DFT results

interstitial H in amorphous InGaZnO4 (cooled at 270 K/ps), mean over samples by HISS (remark: a learned potential made the glass; not checked against measurements; some of its traps are shallow in r2SCAN, and may ionise in a larger cell) => E_CBM − ε(+1/-1), each charge state in its own ground-state site -0.15 eV